Calculated properties

crystal  symmetry  functional  total energy minus that of the Pmm2 configuration in which 25% of pairs are unlike [meV per atom]
ordered Ta₀.₅Nb₀.₅P  Imm2  GGA-PBE  -1.002